First-principles data

| formula | space group | method | remark | formation energy from the elements [eV per atom] |
|---|---|---|---|---|
| orthorhombic Ba3SnO4 (barium tin oxide) | No. 25 | PBEsol | - | -2.34 |
| cubic CsVCl6 (cesium vanadium chloride) | No. 216 | WC | doubtful: it includes the strain energy of another functional's geometry | -1.32 |
| orthorhombic AuCdGa2 intermetallic | No. 63 | PET-OMat-S (machine-learned potential) | - | -0.13 |
| MnCoNiAu6 | Cm | PBEsol | - | 0.08 |
| trigonal CaInAlF6 (calcium indium aluminum fluoride) | No. 149 | MS2 | doubtful: it includes the strain energy of another functional's geometry | -3.20 |
| tetragonal TaW6Co intermetallic | No. 123 | SevenNet-0 (machine-learned potential) | - | -0.07 |
| MgMo2O4 | Imma | PBEsol | - | -1.88 |
| In2Ga2PSb3 | P4mm | HSE06 | doubtful: it includes the strain energy of another functional's geometry | 0.11 |
| triclinic C2H9N5S7 | No. 2 | HSE06+D3(BJ) | doubtful: it includes the strain energy of another functional's geometry | 0.05 |
| CdZn4O5 | I4/mmm | LDA | doubtful: it includes the strain energy of another functional's geometry | -1.58 |
| hexagonal Pt2PbSi2 (platinum lead silicide) | No. 194 | r2SCAN | - | -0.45 |
| tetragonal HfNi2As2 (hafnium nickel arsenide) | No. 139 | r2SCAN | - | -0.45 |
| orthorhombic Zn4SSe2Te | No. 21 | r2SCAN | - | -0.79 |
| tetragonal FeAu5Ag2 intermetallic | No. 139 | SevenNet-0 (machine-learned potential) | - | 0.06 |
| orthorhombic NbCs3Se2Te2 | No. 42 | r2SCAN+rVV10+SOC | - | -1.18 |
| Ca2MgAg4Ga3 | P-4m2 | PBEsol | - | -0.30 |